Pt5Al [P4/mmm]; PET-OMAD-S (machine-learned potential); formation energy -0.39 eV/atom
Mg2ScAl3O8 [R-3m]; r²SCAN; formation energy -3.35 eV/atom